Computed values

compound & case & theory & remark & result \\
\hline
product complex for the gas-phase protonolysis reaction TiH2I2 + H2 → TiH3I + HI & singlet & ωB97X-D3(BJ) & - & distance between the H and I atoms that become bonded in the reaction 1.62 Å; H-I Mayer bond order (bond formed by the reaction) 0.95 \\
lone Zr adatom at a step of W(110) whose edge runs along a close-packed row & - & transition-state theory on RPBE with r2SCAN+rVV10's prefactor & the same calculation in r2SCAN+rVV10 missed its lab check on barriers; the prefactor is assumed, and may be tenfold off & per-path rate constant for interlayer exchange down the step at 25 °C 1.1e-15 s⁻¹; per-path rate constant for interlayer exchange down the step at 100 °C 3.3e-10 s⁻¹; per-path rate constant for interlayer exchange down the step at 250 °C 0.00057 s⁻¹; per-path rate constant for interlayer exchange down the step at 400 °C 1.6 s⁻¹ \\
low-cristobalite SiO2(101) (single-silanol coverage: 4.9 nm⁻²) & band of the O-H stretch of weakly hydrogen-bonded OH bonded to Si (the lower in wavenumber of 2 such; 2 modes per cell) at the reacting site before the step O-H* + HfCl4 → O-HfCl3* + HCl, 1.6 nm² cell & PBEsol & not checked against measurements & surface-normal component of the infrared intensity per cell 30 km/mol \\
an O vacancy near the interface of orthorhombic HfO2(100) on amorphous SiO2 & 5.7 Å into the orthorhombic HfO2 from interface 2, at a site bonded to 3 Hf & HSE06 & one site in one model; this method missed its lab check & isotropic 177Hf hyperfine splitting constant of the atom bearing the most spin density, in the +1 charge state 178.0 MHz \\
CH3 adsorbed on Al-terminated Al3Ta(110) precovered with 8.6 CH3 per nm² & 1.4 nm² cell & rev-vdW-DF2 & the layer has a lower arrangement that the search missed & net Bader charge of the adsorbate -0.66 e; work function change upon adsorption, ΔΦ 0.03 eV; largest harmonic frequency of the adsorbed species 3092 1/cm \\
adsorbate-free Ta(110) surface & ordered monolayer of the phosphonic acid C8H19O3P (R-PO(OH)2 → RPO3* + H2, R = octyl), 4.35 molecules per nm², 1 per cell & r2SCAN+rVV10 on rev-vdW-DF2 geometries & not checked against measurements & grafting energy per molecule from the vapour onto the ungrafted surface (favourable when negative) -4.72 eV; bare-substrate work function 5.01 eV \\
a single Co adatom on Ru(0001) with Pb in a quarter of its top layer & - & transition-state theory on r2SCAN+rVV10 with PBEsol's prefactor & not checked against measurements; the adatom is metastable, as it's lower once it enters or rearranges the surface; the slab's magnetism may be an artefact; the added element's arrangement is assumed & rate constant k_hop(25 °C) per path, easiest direction 3.2 s⁻¹; rate constant k_hop(100 °C) per path, easiest direction 970 s⁻¹; rate constant k_hop(250 °C) per path, easiest direction 670000 s⁻¹; rate constant k_hop(400 °C) per path, easiest direction 2.5e+07 s⁻¹ \\
clean AlN(10-10) surface with an adsorbed Fe_4 cluster & unreacted with the surface & HSE06+D3(BJ)//r2SCAN+rVV10 & the same calculation in r2SCAN+rVV10 missed its lab check; the flat form isn't level & flat-lying to heaped or upright conversion energy 1.26 eV \\
extra Ag atom in organosilicate glass (SiCOH) with one methyl group to each Si & charge +2, Fermi level at mid-gap, mean over cells' lowest sites & r2SCAN & not checked against measurements; the glass is a bond-switching model & solution energy referenced to bulk Ag 6.38 eV; dissolution energy with respect to a free Ag atom 3.51 eV \\
amorphous In-Ga-O with In:Ga = 2:1 & O atom (bonded to 2 In and 1 Ga; 3.98 Å from the defect) at an O vacancy holding one H (charge +1; as H on metal; the missing O was bonded to 2 In and 2 Ga; nearest metals Ga at 1.8 Å, Ga at 2.6 Å, In at 2.7 Å, Ga at 3.5 Å and Ga at 3.5 Å) & r2SCAN & such values missed their lab check; a learned potential made the glass; includes a lasting rearrangement of the glass & C_Q(¹⁷O) 5.02 MHz; ηQ 0.16 \\
non-crystalline GeO2 & reaction Ge-O + CH3OH → Ge-OCH3 + H-O of one molecule with one Ge-O bond, at one 1.75 Å bond picked for a low transition state, with the attacked Ge bonded to 4 O, and the leaving O to 2 Ge at an angle of 113° to the bond & rev-vdW-DF2 on r2SCAN+rVV10 geometries & barely checked against measurements; a learned potential made the glass; probably about 0.2 eV too low, to judge by coupled cluster on molecules; the attacked bond doesn't fully break & energy of the activated complex relative to the free gas and the bare glass -0.26 eV; barrier height from the molecule's lowest-energy configuration adjacent to the bond 0.47 eV \\
the gas-phase protolysis TaH2(CH3O)Cp2 + CH3OH → TaH(CH3O)2Cp2 + H2 & - & r2SCAN-D4//ωB97X-D3(BJ) & the same calculation in ωB97M-V missed its lab check on activation energies; part of the path wasn't followed, so the barrier may be higher & ΔH‡ (298 K, singlet path, vs. separated reactants) 61.6 kJ/mol \\